First-principles data

r2SCAN gives LaO2 (space group C2/m) a smallest separation between any lanthanum atom and another atom of 2.404 angstrom.